Computed values

Compound; Space group; System; Theory; Remark; ²⁷Al Fermi contact coupling A_iso [MHz]; ²⁷Al dipolar hyperfine coupling b (A_∥ = a_iso + 2b) [MHz]
alpha-aluminum oxide; -; hafnium–hafnium complex (Hf_{Al}–Hf_{Al}), charge +1, spin 1/2, about D3 symmetry, nucleus: Al with 6 O at 1.84 to 1.97 Å, 3.27 Å from the atom with the most spin, mean of 6 alike; r2SCAN on HSE06 geometries; the isotropic part lacks core polarization; 0.61; 0.29
wurtzite aluminum nitride; P6_3mc, #186; scandium–zirconium complex (Sc_{Al}–Zr_{Al}), charge 0, spin 1/2, about C1 symmetry, nucleus: Al with 4 N at 1.88 to 1.89 Å, 3.2 Å from the atom with the most spin; PBEsol on HSE06 geometries; the isotropic part lacks core polarization; 19.4; 0.69